Computed values

At the r²SCAN level, the In_Ir defect (4-fold site) in La₂Ir₃AgSb₄ (space group No. 115) (1 out of 12) (remark: doubtful) shows a substitutional energy of 0.1 eV.
According to GGA-PBEsol, the Mo_Sc defect in AlB2-type scandium diboride (1 out of 18) has a substitutional energy of -0.1 eV.
According to PET-MAD-S 1.6 (machine-learned potential), the Sb_As defect (site 3 of 3) in La₂Cu₃AuAs₄ (space group No. 21) (1 out of 12) has a substitutional energy of 0.2 eV.
At the GGA-PBEsol level, Mg substituting for Ti (site 2 of 3) in Ti5Cu3 (space group P4/mmm) (1 in 20) shows a substitutional energy of 0.9 eV.
According to r²SCAN+rVV10, the Sn_Bi defect in Sr₄PBiO (space group No. 107) (1 out of 5) (remark: doubtful: it includes the strain energy of another functional's geometry) has a substitutional energy of 1.6 eV.
According to TM, the S_O defect in quadruple perovskite LaRu₄Cu₃O₁₂ (1 out of 24) (remark: doubtful: it includes the strain energy of another functional's geometry) has a substitutional energy of 2.2 eV.
At the PET-OMat-S (machine-learned potential) level, the In_Ag defect in Mg₁₃Ag₂ (space group No. 2) (1 out of 6) (remark: doubtful: it relaxed to a cell whose proportions differ from the given one's by over 8%) shows a substitutional energy of 0.2 eV.
At the HSE level, the Al_Mg defect in MgCdZn₂O₄ (space group No. 111) (1 out of 4) (remark: doubtful) shows a substitutional energy of -0.6 eV.
According to rev-vdW-DF2, the Te_As defect (site 1 of 5) in In₅GaAs₅Sb (space group No. 8) (1 out of 15) (remark: doubtful: it includes the strain energy of another functional's geometry) has a substitutional energy of 0.1 eV.
According to HSE, the Se_S defect (next to 3 W) in a sheet of TaW₂SnS₈ (1 out of 32) (remark: doubtful: the cell isn't fully relaxed) has a substitutional energy of 0.3 eV.
According to PET-OMat-S (machine-learned potential), a vanadium substitutional on In (site 2 of 2) in indium antimonide-IV (space group No. 63) (1 out of 12) has a substitutional energy of 1.0 eV.
At the r²SCAN+rVV10 level, Br substituting for Se (site 4 of 4) in TaMo3Se8 (space group P-6m2) (1 in 24) (remark: doubtful: it includes the strain energy of another functional's geometry) shows a substitutional energy of 1.0 eV.